Simulation summary

Compound & Symmetry & Functional & Formation energy per atom [eV per atom] \\
\hline
PrPdSn & Pnma & r2SCAN & -0.96 \\